Calculated properties

Task: estimate the PBE result for Cl1 Ga2 P1 [P-6m2] (remark: doubtful: it includes the strain energy of another functional's geometry).
Answer: E_f -0.33 eV/atom